{"compound": "rhodium deposition on a Rh(111) substrate by thermal ALD with sequential Rh(CpEt)(CO)2 and NH₃ exposures", "system": "doses: 10 Pa for 2 s then 100 Pa for 10 s, with 5 s purges", "method": "a mean-field microkinetic model on RPBE//rev-vdW-DF2 (worse than guessing on published processes)", "remark": "this model missed its lab check; the model has no sink for the precursor's carbon, so any that stays limits growth; unlimited, CVD-like growth from an endless supply of gas, with solid C favoured; not yet steady", "net growth per cycle (GPC) of Rh at 100 °C [atoms/nm²]": 2.8, "net growth per cycle (GPC) of Rh at 200 °C [atoms/nm²]": 10, "net growth per cycle (GPC) of Rh at 300 °C [atoms/nm²]": 26}